Within DFT (r2SCAN), Au4ZnIn [Imma] is found to have a field gradient Vzz (Zn) of 6.10 ×10²¹ V/m², a field gradient's asymmetry (Zn) of 0.44, a quadrupole coupling size (Zn) of 18.0 MHz, a highest NQR line (Zn) of 5.21 MHz, a field gradient Vzz (In) of 8.45 ×10²¹ V/m² and a field gradient's asymmetry (In) of 0.34.
Within r2SCAN+U, Na2CrMoO4 [P2/m] is found to have a field gradient Vzz (Cr) of 0.75 ×10²¹ V/m², a field gradient's asymmetry (Cr) of 0.22, a quadrupole coupling size (Cr) of 2.71 MHz, a highest NQR line (Cr) of 1.36 MHz, a field gradient Vzz (Mo) of -3.49 ×10²¹ V/m² and a field gradient's asymmetry (Mo) of 0.80.
WRh2Ir [Ama2] was studied in DFT (r2SCAN), where its field gradient Vzz (W) equals 7.35 ×10²¹ V/m² and its field gradient's asymmetry (W) equals 0.90.
Ba2CoIr3O12 [C2/m] was studied in r2SCAN+U, where its field gradient Vzz (Ba) equals -0.65 ×10²¹ V/m², its field gradient's asymmetry (Ba) equals 0.29, its quadrupole coupling size (Ba) equals 3.70 MHz, its highest NQR line (Ba) equals 1.88 MHz, its field gradient Vzz (Co) equals 12.9 ×10²¹ V/m² and its field gradient's asymmetry (Co) equals 0.90.
Within r2SCAN+rVV10, ScPoI [Pmmn] is found to have a field gradient Vzz (Sc) of 1.81 ×10²¹ V/m², a field gradient's asymmetry (Sc) of 0.38, a quadrupole coupling size (Sc) of 9.62 MHz, a highest NQR line (Sc) of 2.03 MHz, a field gradient Vzz (Po) of 9.80 ×10²¹ V/m² and a field gradient's asymmetry (Po) of 0.37.
Rb2KH3 [Immm] was studied in r2SCAN+rVV10, where its field gradient Vzz (Rb) equals 0.86 ×10²¹ V/m², its field gradient's asymmetry (Rb) equals 0.14, its quadrupole coupling size (Rb) equals 2.78 MHz, its highest NQR line (Rb) equals 1.39 MHz, its field gradient Vzz (K) equals -0.69 ×10²¹ V/m² and its field gradient's asymmetry (K) equals 0.74.
Within DFT (r2SCAN), Mg3Pt12In [P4/mmm] is found to have a field gradient Vzz (In) of 1.35 ×10²¹ V/m², a field gradient's asymmetry (In) of 0.00, a quadrupole coupling size (In) of 25.1 MHz and a highest NQR line (In) of 4.19 MHz.
KCeO2 [R-3m] was studied in r2SCAN+U, where its field gradient Vzz (K) equals -2.39 ×10²¹ V/m², its field gradient's asymmetry (K) equals 0.00, its quadrupole coupling size (K) equals 3.49 MHz, its highest NQR line (K) equals 1.74 MHz, its field gradient Vzz (O) equals 0.95 ×10²¹ V/m² and its field gradient's asymmetry (O) equals 0.00.